Simulation summary

warwickite-type MgScO(BO3) by r2SCAN meta-GGA → position of the strongest infrared absorption line 1167 cm^-1, band strength A of the most intense infrared absorption 1313 km/mol per formula unit, volume-normalised total infrared band strength 88.27 km/mol per Å³, fraction of the total IR intensity in the strongest line 21 %, ω_max(Γ) without LO-TO splitting 1407 cm^-1
GdLu2H3O3 in No. 119 by r2SCAN meta-GGA → position of the strongest infrared absorption line 327 cm^-1, band strength A of the most intense infrared absorption 4201 km/mol per formula unit, volume-normalised total infrared band strength 121.33 km/mol per Å³, fraction of the total IR intensity in the strongest line 33 %, ω_max(Γ) without LO-TO splitting 1193 cm^-1